First-principles data

## tetragonal Sc2Mg2IrIn6 in P4/mmm
r²SCAN results
ρ × λ (worst axis): 41.8 ×10⁻¹⁶ Ω m²

## orthorhombic Mn2Ir in Pnma
r²SCAN results
ρ × λ (worst axis): 29.4 ×10⁻¹⁶ Ω m²

## orthorhombic In5Ga2Bi2 in Cmce
r2SCAN+rVV10 results
ρ × λ (worst axis): 17.7 ×10⁻¹⁶ Ω m²

## hexagonal V7Ru6B8 in P6/m
r²SCAN results
ρ × λ (worst axis): 45.9 ×10⁻¹⁶ Ω m²

## monoclinic Sc2Rh3O8 in C2/m
r²SCAN results
ρ × λ (worst axis): 147 ×10⁻¹⁶ Ω m²
transport spin polarization: -92 %

## YCuZn3 in Cmcm
r²SCAN results
ρ × λ (worst axis): 12.2 ×10⁻¹⁶ Ω m²

## Zr6FeIn2 in P-62m
r²SCAN results
ρ × λ (worst axis): 66.7 ×10⁻¹⁶ Ω m²

## tetragonal Y2Pd3GaSn4 in P-4m2
r²SCAN results
ρ × λ (worst axis): 57.0 ×10⁻¹⁶ Ω m²

## orthorhombic La3Ga2Sn2 in Immm
r²SCAN results
ρ × λ (worst axis): 119 ×10⁻¹⁶ Ω m²

## Sc2Pd5Zn in Pbam
r²SCAN results
ρ × λ (worst axis): 65.5 ×10⁻¹⁶ Ω m²

## Mg3Ag2Zn in Cmmm
r²SCAN results
ρ × λ (worst axis): 11.0 ×10⁻¹⁶ Ω m²

## monoclinic Y3Zn2In2 in C2/m
r²SCAN results
ρ × λ (worst axis): 35.8 ×10⁻¹⁶ Ω m²

## hexagonal TmFe4B in P6/mmm
r²SCAN results
ρ × λ (worst axis): 23.2 ×10⁻¹⁶ Ω m²
transport spin polarization: 56 %

## orthorhombic ScPdSi2 in Cmcm
r²SCAN results
ρ × λ (worst axis): 38.6 ×10⁻¹⁶ Ω m²

## Pd2Au3In2 in C2/m
r²SCAN results
ρ × λ (worst axis): 14.3 ×10⁻¹⁶ Ω m²

## orthorhombic Mg2CoZn in Imm2
r²SCAN results
ρ × λ (worst axis): 26.5 ×10⁻¹⁶ Ω m²

## tetragonal Ru2MoGa in P4/mmm
r²SCAN results
ρ × λ (worst axis): 47.6 ×10⁻¹⁶ Ω m²

## Nb3ZnC in Cmcm
r²SCAN results
ρ × λ (worst axis): 26.5 ×10⁻¹⁶ Ω m²

## Sc4Mg5Zr4 in I4/m
r²SCAN results
ρ × λ (worst axis): 30.9 ×10⁻¹⁶ Ω m²
transport spin polarization: 2 %

## Ni2CuZn4 in I4/mmm
r²SCAN results
ρ × λ (worst axis): 16.8 ×10⁻¹⁶ Ω m²

## orthorhombic CrNiP2 in Pmc21
r²SCAN results
ρ × λ (worst axis): 42.9 ×10⁻¹⁶ Ω m²

## monoclinic Mg6GaSn5 in P2/m
r²SCAN results
ρ × λ (worst axis): 11.1 ×10⁻¹⁶ Ω m²

## Pd8InSi2 in C2/m
r²SCAN results
ρ × λ (worst axis): 15.7 ×10⁻¹⁶ Ω m²

## monoclinic RhPd6Ag in C2/m
r²SCAN results
ρ × λ (worst axis): 11.9 ×10⁻¹⁶ Ω m²
transport spin polarization: 35 %

## orthorhombic ordered TiGe0.5Si1.5 in C2221
r²SCAN results
ρ × λ (worst axis): 14.8 ×10⁻¹⁶ Ω m²

## tetragonal SrMg2Al2 in I4/mmm
r²SCAN results
ρ × λ (worst axis): 16.9 ×10⁻¹⁶ Ω m²

## monoclinic Co2Ni6Ir in C2/m
r²SCAN results
ρ × λ (worst axis): 10.7 ×10⁻¹⁶ Ω m²
transport spin polarization: 50 %

## hexagonal BaCdGe in P63/mmc
r²SCAN results
ρ × λ (worst axis): 398 ×10⁻¹⁶ Ω m²

## rhombohedral SrIrPd2Ga4 in R-3m
r²SCAN results
ρ × λ (worst axis): 29.5 ×10⁻¹⁶ Ω m²

## monoclinic Sc8IrGa2 in C2/m
r²SCAN results
ρ × λ (worst axis): 97.4 ×10⁻¹⁶ Ω m²

## tetragonal Hf2TiRu3 in P4/mmm
r²SCAN results
ρ × λ (worst axis): 21.5 ×10⁻¹⁶ Ω m²

## tetragonal SrYbCd2Bi4 in I4mm
r2SCAN+rVV10 results
ρ × λ (worst axis): 97.9 ×10⁻¹⁶ Ω m²